Calculated properties

When the gas-phase reaction RhCl(CO)2 + H2O2 → Rh(OOH)(CO)2 + HCl is calculated with transition-state theory with Eckart tunneling on r²SCAN-D4//ωB97X-D3(BJ) (remark: the same calculation in ωB97M-V missed its lab check on rates), the log10 of the rate constant in cm³ molecule⁻¹ s⁻¹ (100 °C, high-pressure limit) is -14.2, the log10 of the rate constant in cm³ molecule⁻¹ s⁻¹ (200 °C, high-pressure limit) is -14.3, the log10 of the rate constant in cm³ molecule⁻¹ s⁻¹ (300 °C, high-pressure limit) is -14.3 and the log10 of the rate constant in cm³ molecule⁻¹ s⁻¹ (400 °C, high-pressure limit) is -14.3.

We ran r²SCAN-D4/SMD//B3LYP-D4 with 12 explicit outer waters on the aqueous half-reaction [CoF3(H2O)3] + e⁻ ⇌ [CoF3(H2O)3]⁻ (remark: the method's mean absolute error on like measurements is 0.30 V) and found that its standard reduction potential vs SHE is 1.01 V.